First-principles data

- insertion SiHCl3(g) + SiF2(g) → SiHCl2SiClF2(g): transition-state theory with Eckart tunneling on PBE0-D3(BJ)//ωB97X-D3(BJ) (remark: the same calculation in ωB97M-V missed its lab check on rates; may be far slower at low pressure) log10 k at 100 °C (high-pressure limit, k in cm³ molecule⁻¹ s⁻¹) -21.2, log10 k at 200 °C (high-pressure limit, k in cm³ molecule⁻¹ s⁻¹) -19.8, log10 k at 300 °C (high-pressure limit, k in cm³ molecule⁻¹ s⁻¹) -18.9, log10 k at 400 °C (high-pressure limit, k in cm³ molecule⁻¹ s⁻¹) -18.2